Computed values

When rhombohedral FeI3 (R-3) is calculated with r2SCAN+U+rVV10, the net magnetic moment μ is 0.00 μB per atom.
We ran DFT (r2SCAN) on DyPd2In (Fm-3m) (remark: 4f moments left out) and found that its net magnetic moment μ is 0.00 μB per atom.
We ran DFT (PBE) on rhombohedral Pa2Au (R-3m) and found that its net magnetic moment μ is 0.00 μB per atom.
When hexagonal LaNi4Al (P-6m2) is calculated with DFT (r2SCAN), the net magnetic moment μ is 0.00 μB per atom.
We ran DFT (r2SCAN) on YFeC (P4/mmm) and found that its net magnetic moment μ is 0.00 μB per atom.
When trigonal K2FeO4 (P-3m1) is calculated with r2SCAN+U, the net magnetic moment μ is 0.00 μB per atom.
When RbBaNiO3 (P21/m) is calculated with r2SCAN+U, the net magnetic moment μ is 0.00 μB per atom.
When Ba4Mn2Nb2O11 (I4/mmm) is calculated with DFT (PBEsol), the net magnetic moment μ is 0.00 μB per atom.
We ran DFT (r2SCAN) on rhombohedral Na3BO3 (R-3c) and found that its net magnetic moment μ is 0.00 μB per atom.
When tetragonal NaAlS2 (I-42d) is calculated with HSEsol, the net magnetic moment μ is 0.00 μB per atom.
We ran r2SCANh on monoclinic Y2WO6 and found that its net magnetic moment μ is 0.00 μB per atom.
We ran vdW-DF-cx on rhombohedral TlRhSnBr6 (R3) and found that its net magnetic moment μ is 0.00 μB per atom.
We ran r2SCAN+rVV10 on BeSe2O5 (C2) and found that its net magnetic moment μ is 0.00 μB per atom.
We ran DFT (r2SCAN) on tetragonal LiNbF6 (P4_2/m) and found that its net magnetic moment μ is 0.00 μB per atom.
When triclinic H3IO2 (P1) is calculated with r2SCAN+D4, the net magnetic moment μ is 0.00 μB per atom.
When K2Pt3Se4 (Fmmm) is calculated with r2SCAN+rVV10, the net magnetic moment μ is 0.00 μB per atom.